HSE06 gives TiNiGe (P-62m) (+1.6% biaxial strain parallel to (10-10)) a density of states within about 0.2 eV of the Fermi level of 0.313 states/eV per atom.

HSE06 predicts that MgAg6Al (P4/mmm) has a density of states within about 0.2 eV of the Fermi level of 0.267 states/eV per atom.

HSE06 predicts that Sc2CoAs (Amm2) (-2.4% biaxial strain parallel to (010)) has a density of states within about 0.2 eV of the Fermi level of 0.169 states/eV per atom, a mean Fermi velocity of 2.173 10⁵ m/s, an energy relative to the unstrained cell of 15.74 meV/atom and a mean in-plane stress, positive in tension of -5.940 GPa.

r2SCAN gives TiNbSn2As2 (P4mm) (+4.5% biaxial strain in the (001) plane, other dimensions held) a density of states within about 0.2 eV of the Fermi level of 0.389 states/eV per atom, an energy relative to the unstrained cell of 62.23 meV/atom and a mean in-plane stress, positive in tension of 9.794 GPa.